SCAN run on 4H-SiC, initial space group P63mc, form 1 (remark: doubtful: it includes the strain energy of another functional's geometry) finished: E − E(R3m) = -1.56 meV/atom